Computed values

compound & system & functional & remark & result \\
\hline
amorphous Ga-Zn oxide (Ga:Zn = 5:1) & O atom (bonded to 3 Ga; 2.80 Å from the defect) at an O vacancy (charge 0; the missing O was bonded to 3 Ga and 1 Zn; nearest metals Ga at 1.6 Å, Ga at 1.8 Å, Ga at 2.1 Å, Zn at 2.7 Å and Ga at 3.5 Å) & DFT (r2SCAN) & such values missed their lab check; a learned potential made the glass & C_Q(¹⁷O) 5.54 MHz; η (EFG) 0.45 \\
a-In-Ga-O (cation ratio In:Ga = 1:2) & O atom (bonded to 1 In and 2 Ga; 3.50 Å from the defect) at interstitial H (charge -1; as a hydroxyl; nearest metals Ga at 2.4 Å, In at 2.7 Å, Ga at 2.8 Å, Ga at 3.1 Å and Ga at 3.2 Å) & DFT (r2SCAN) & such values missed their lab check; a learned potential made the glass; metals trap two of the electrons, and in HSE06 such forms are almost never as stable as charge +1; includes a lasting rearrangement of the glass & C_Q(¹⁷O) -5.44 MHz; η (EFG) 0.69 \\
a-In-Zn-O (cation ratio In:Zn = 1:3) & O atom (bonded to 1 In and 3 Zn at 1.91 to 2.17 Å), undefected host, quenched structure no. 7 & HSE06 on r2SCAN geometries & such values missed their lab check; a learned potential made the glass & C_Q(¹⁷O) 2.06 MHz \\
a-In-Zn-O (cation ratio In:Zn = 5:1) & O atom (bonded to 2 In and 1 Zn; 3.86 Å from the defect) at an O vacancy (charge +2; the missing O was bonded to 3 In; nearest metals In at 1.9 Å, In at 2.0 Å, In at 2.2 Å, In at 3.7 Å and In at 3.9 Å) & LAK on r2SCAN geometries & such values missed their lab check; a learned potential made the glass & C_Q(¹⁷O) 4.16 MHz \\
amorphous-phase In$_{2}$O$_{3}$ & O atom (bonded to 4 In; 3.98 Å from the defect) at an O vacancy holding one H (charge +1; as H on metal; the missing O was bonded to 4 In; nearest metals In at 2.3 Å, In at 2.4 Å, In at 2.5 Å, In at 2.5 Å and In at 3.0 Å) & LAK on r2SCAN geometries & such values missed their lab check; a learned potential made the glass & C_Q(¹⁷O) 1.91 MHz \\
a-In–Ga–Zn–O with cation ratio In:Ga:Zn = 3:2:1 & O atom (neighbours Ga at 1.81 Å (which has 4 O), Zn at 1.94 Å (3 O), In at 2.09 Å (5 O); 2.86 Å from the defect) at an O vacancy (charge 0; the missing O was bonded to 1 Ga and 3 Zn; nearest metals Zn at 1.6 Å, Ga at 1.7 Å, Zn at 2.3 Å, Zn at 2.5 Å and In at 3.2 Å) & LAK on r2SCAN geometries & such values missed their lab check; a learned potential made the glass & C_Q(¹⁷O) 4.36 MHz; η (EFG) 0.40 \\
a-In-Zn-O (cation ratio In:Zn = 2:1) & O atom (bonded to 4 In; 3.00 Å from the defect) at interstitial H (charge -1; as H on metal; nearest metals Zn at 2.0 Å, In at 2.0 Å, Zn at 2.0 Å, Zn at 2.3 Å and Zn at 3.1 Å) & HSE06 on r2SCAN geometries & such values missed their lab check; a learned potential made the glass; it may ionize in a larger cell; usually not the lowest form at this charge & C_Q(¹⁷O) 2.08 MHz \\
amorphous Ga-Zn oxide (Ga:Zn = 1:5) & O atom (bonded to 4 Zn; 3.96 Å from the defect) at an O vacancy (charge 0; the missing O was bonded to 1 Ga and 3 Zn; nearest metals Ga at 1.5 Å, Zn at 1.6 Å, Zn at 2.7 Å, Zn at 2.8 Å and Zn at 3.1 Å) & HSE06 on r2SCAN geometries & such values missed their lab check; a learned potential made the glass & C_Q(¹⁷O) 2.49 MHz \\
a-In–Ga–Zn–O with cation ratio In:Ga:Zn = 1:3:6 & O atom (bonded to 2 In, 1 Ga and 1 Zn at 2.04 to 2.24 Å), undefected host, quenched structure no. 6 & HSE06 on r2SCAN geometries & such values missed their lab check; a learned potential made the glass & C_Q(¹⁷O) 2.61 MHz \\
a-In–Ga–Zn–O with cation ratio In:Ga:Zn = 5:1:3 & O atom (bonded to 1 In, 2 Ga and 1 Zn; to 2 Ga and 1 Zn without the defect; 3.12 Å from the defect) at an O vacancy (charge +2; the missing O was bonded to 2 In and 1 Ga; nearest metals In at 1.4 Å, In at 2.5 Å, Zn at 2.9 Å, Ga at 3.0 Å and Zn at 3.3 Å) & HSE06 on r2SCAN geometries & such values missed their lab check; a learned potential made the glass; includes a lasting rearrangement of the glass & C_Q(¹⁷O) -2.41 MHz \\
amorphous-phase InGaZnO$_{4}$ & O atom (bonded to 2 In and 2 Zn; 2.74 Å from the defect) at an O vacancy holding one H (charge -1; as H on metal; the missing O was bonded to 3 In and 1 Zn; nearest metals In at 1.7 Å, Zn at 1.7 Å, In at 2.1 Å, In at 2.5 Å and Ga at 3.6 Å) & LAK on r2SCAN geometries & such values missed their lab check; a learned potential made the glass; it may ionize in a larger cell; metals trap two of the electrons, and in HSE06 such forms are almost never as stable as charge +1 & C_Q(¹⁷O) 3.22 MHz \\
a-In–Ga–Zn–O with cation ratio In:Ga:Zn = 3:1:1 & O atom (bonded to 1 In, 1 Ga and 1 Zn; 3.83 Å from the defect) at an O vacancy holding two H (charge +2; as one H on metal and a hydroxyl; the missing O was bonded to 2 In and 1 Ga; nearest metals Ga at 1.7 Å, In at 2.3 Å, In at 2.9 Å, In at 3.3 Å and Zn at 3.4 Å) & DFT (r2SCAN) & such values missed their lab check; a learned potential made the glass; includes a lasting rearrangement of the glass & C_Q(¹⁷O) 5.23 MHz; η (EFG) 0.66 \\
a-In-Ga-O (cation ratio In:Ga = 1:1) & O atom (bonded to 2 In and 1 Ga; 2.58 Å from the defect) at an O vacancy with one H 3.4 Å away (charge -1; as H on metal; the missing O was bonded to 3 In and 1 Ga; the metals nearest to the vacant site are In at 1.5 Å, In at 2.0 Å, Ga at 2.2 Å, In at 3.3 Å and Ga at 3.6 Å) & HSE06 on r2SCAN geometries & such values missed their lab check; a learned potential made the glass; metals trap two of the electrons, and in HSE06 such forms are almost never as stable as charge +1 & C_Q(¹⁷O) 4.58 MHz \\
a-In–Ga–Zn–O with cation ratio In:Ga:Zn = 2:1:2 & O atom (bonded to 2 In and 1 Ga at 1.82 to 2.18 Å), undefected host, quenched structure no. 6 & HSE06 on r2SCAN geometries & such values missed their lab check; a learned potential made the glass & C_Q(¹⁷O) 5.00 MHz \\
a-In-Zn-O (cation ratio In:Zn = 1:1) & O atom (bonded to 2 In and 1 Zn; to 2 In and 2 Zn without the defect; 3.47 Å from the defect) at an O vacancy with one H 2.0 Å away (charge -1; as H on metal; the missing O was bonded to 1 In and 3 Zn; the metals nearest to the vacant site are In at 1.6 Å, Zn at 1.9 Å, Zn at 2.1 Å, Zn at 2.6 Å and Zn at 3.3 Å) & LAK on r2SCAN geometries & such values missed their lab check; a learned potential made the glass; it may ionize in a larger cell; metals trap two of the electrons, and in HSE06 such forms are almost never as stable as charge +1 & C_Q(¹⁷O) 4.15 MHz \\
amorphous In-Ga-Zn oxide (In:Ga:Zn = 1:3:2) & O atom (bonded to 2 Ga and 1 Zn; 3.36 Å from the defect) at an O vacancy holding one H (charge +1; as H on metal; the missing O was bonded to 2 Ga and 2 Zn; nearest metals Zn at 1.7 Å, Ga at 1.9 Å, Ga at 2.3 Å, Zn at 2.4 Å and Ga at 3.4 Å) & HSE06 on r2SCAN geometries & such values missed their lab check; a learned potential made the glass & C_Q(¹⁷O) 4.73 MHz \\
a-In–Ga–Zn–O with cation ratio In:Ga:Zn = 10:1:1 & O atom (bonded to 3 In and 1 Ga; 3.32 Å from the defect) at an O vacancy (charge 0; the missing O was bonded to 2 In, 1 Ga and 1 Zn; nearest metals In at 1.4 Å, Ga at 1.7 Å, In at 2.5 Å, Zn at 2.6 Å and In at 3.5 Å) & LAK on r2SCAN geometries & such values missed their lab check; a learned potential made the glass & C_Q(¹⁷O) 3.01 MHz \\
a-In-Ga-O (cation ratio In:Ga = 1:5) & O atom (bonded to 3 Ga at 1.85 to 2.10 Å) (the lower in coupling of 2 such), undefected host, quenched structure no. 6 & HSE06 on r2SCAN geometries & such values missed their lab check; a learned potential made the glass & C_Q(¹⁷O) 4.38 MHz \\
amorphous Ga-Zn oxide (Ga:Zn = 1:1) & O atom (bonded to 3 Ga; 2.64 Å from the defect) at an O vacancy holding one H (charge +1; as H on metal; the missing O was bonded to 2 Ga and 1 Zn; nearest metals Ga at 1.8 Å, Zn at 2.0 Å, Ga at 3.1 Å, Ga at 3.5 Å and Zn at 3.6 Å) & LAK on r2SCAN geometries & such values missed their lab check; a learned potential made the glass & C_Q(¹⁷O) 3.90 MHz \\
a-In–Ga–Zn–O with cation ratio In:Ga:Zn = 1:4:1 & O atom (bonded to 2 In and 2 Ga; 3.06 Å from the defect) at an O vacancy holding one H (charge +1; as H on metal; the missing O was bonded to 2 Ga and 1 Zn; nearest metals Ga at 1.9 Å, Ga at 1.9 Å, Zn at 2.3 Å, Zn at 3.6 Å and Zn at 3.7 Å) & HSE06 on r2SCAN geometries & such values missed their lab check; a learned potential made the glass & C_Q(¹⁷O) 5.09 MHz \\
a-In-Ga-O (cation ratio In:Ga = 2:1) & O atom (bonded to 2 In and 1 Ga; 2.08 Å from the defect) at interstitial H (charge -1; as a hydroxyl; nearest metals In at 2.8 Å, In at 2.8 Å, In at 3.0 Å, In at 3.0 Å and In at 3.2 Å) & DFT (r2SCAN) & such values missed their lab check; a learned potential made the glass; metals trap two of the electrons, and in HSE06 such forms are almost never as stable as charge +1; includes a lasting rearrangement of the glass & C_Q(¹⁷O) 2.94 MHz; η (EFG) 0.56 \\
a-In–Ga–Zn–O with cation ratio In:Ga:Zn = 2:1:3 & O atom (bonded to 1 In and 3 Zn; 3.65 Å from the defect) at interstitial H (charge -1; as H on metal; nearest metals Zn at 1.7 Å, In at 1.8 Å, Zn at 2.7 Å, Zn at 2.8 Å and Zn at 3.0 Å) & DFT (r2SCAN) & such values missed their lab check; a learned potential made the glass; usually not the lowest form at this charge; includes a lasting rearrangement of the glass & C_Q(¹⁷O) 1.61 MHz; η (EFG) 0.71 \\
amorphous In-Zn oxide (In:Zn = 1:5) & O atom (bonded to 2 In and 1 Zn; 3.94 Å from the defect) at interstitial H (charge -1; as a hydroxyl; nearest metals Zn at 2.4 Å, Zn at 2.4 Å, In at 2.6 Å, Zn at 2.7 Å and In at 2.9 Å) & HSE06 on r2SCAN geometries & such values missed their lab check; a learned potential made the glass; it may ionize in a larger cell; metals trap two of the electrons, and in HSE06 such forms are almost never as stable as charge +1 & C_Q(¹⁷O) 4.89 MHz \\
a-In–Ga–Zn–O with cation ratio In:Ga:Zn = 1:1:2 & O atom (bonded to 2 Ga and 2 Zn; 3.46 Å from the defect) at interstitial H (charge +1; as a hydroxyl; nearest metals Ga at 2.5 Å, Zn at 2.6 Å, Ga at 2.7 Å, In at 2.7 Å and In at 2.8 Å) & LAK on r2SCAN geometries & such values missed their lab check; a learned potential made the glass; includes a lasting rearrangement of the glass & C_Q(¹⁷O) 2.31 MHz \\